At the ωB97X-D3(BJ) level, gaseous NHSiMe3 (name: trimethylsilylaminyl radical) shows a Hirshfeld spin population on the NH group of 0.87.